We ran HSE06 ΔSCF on r²SCAN+rVV10 geometries on a C atom (in C4H12N2P; bonded to 3 H and N; one of 4 alike) of the adsorbed product of the step O-H* + P(NMe2)3 → O-P(NMe2)2* + HNMe2 on α-cristobalite SiO2(101) slab with single (Q3) silanols at a coverage of 4.9 nm⁻² (0.61 nm⁻² coverage) (remark: not checked against measurements; the product may have lower forms) and found that its core-level C 1s binding-energy shift (relative to C bonded to 3 H and N in gaseous P(NMe2)3) is 0.55 eV.

When a C atom (in C9H21HfO3; bonded to H, O and 2 C; one of 3 alike) of the adsorbed product of the step O-H* + Hf(OiPr)4 → O-Hf(OiPr)3* + iPrOH on hydroxylated monoclinic HfO2(-111), with 2.3 terminal OH and 2.3 bridging OH per nm² (coverage 0.76 per nm²) is calculated with HSE06 ΔSCF on r²SCAN+rVV10 geometries (remark: not checked against measurements; the product may have lower forms), the core-level C 1s binding-energy shift (relative to C bonded to H, O and 2 C in gaseous Hf(OiPr)4) is 0.05 eV.